formula & space group & case & method & result \\
\hline
MoRuIrO$_6$ & P3m1 & under biaxial strain of -1% in the (0001) plane & GGA-PBEsol & volume 9.4 Å³/atom \\
LaIrAl6 & P4/mmm & - & PET-OMAD-S (machine-learned potential) & lowest optical phonon at the zone centre (negative if imaginary) 41.53 cm⁻¹ \\
MgCd4Se5 & R3m & -2.4% biaxial strain in the (0001) plane & vdW-DF-cx & calculated band gap 0.67 eV \\
TaPd & P4/nmm & ε_[100] = +1.6%, uniaxial & SevenNet-0 (machine-learned potential) & volume 16.8 Å³/atom \\